Calculations on PmCaCsCl₆ (P3̄1c) with r²SCAN+rVV10 yield an in-plane (ab) electron effective mass of 7.8 m_e and a me*[001] of 28 m_e.

With r²SCAN, we obtain for PtCoMn₂N (P4/mmm) a Co quadrupolar coupling constant CQ (absolute value) of 39.3 MHz, a highest zero-field quadrupole resonance frequency of the Co nuclei of 8.35 MHz, a N-site Vzz of -1.05 ×10²¹ V/m², an asymmetry parameter η of the N EFG tensor of 0.86, a N quadrupolar coupling constant CQ (absolute value) of 0.519 MHz and a highest zero-field quadrupole resonance frequency of the N nuclei of 0.501 MHz.